| Formula | Symmetry | Case | Theory | Remark | Result |
|---|---|---|---|---|---|
| monoclinic SrFeO₂Cl (110) | #12 | slab thickness = 10.8 Å | DFT-LDA | not the ground state | magnetic moment 0.86 μ_B/atom |
| hexagonal ZnTe | #181 | Mo-on-Zn substitution, on 1 of 12 sublattice sites | EV93 | - | net μ_spin per cell 2.002 μB; max. atomic spin moment m_s 1.720 μB |
| half-Heusler LiGaSi (110) | - | slab thickness = 10.3 Å | r2SCAN meta-GGA | - | average distance from each atom to its closest neighbor 2.495 Å; height difference between the highest and lowest nuclei in the film 8.874 Å; closest atom–atom distance 2.424 Å |
| Ge10Si5C | P1 | neutral Ge vacancy (site 10 of 10), 32-atom cell | HISS | doubtful: the average over energy may be far from the value at the Fermi level itself, and can even change the other way | DOS within ~0.4 eV of E_F 0.041 states/eV per atom |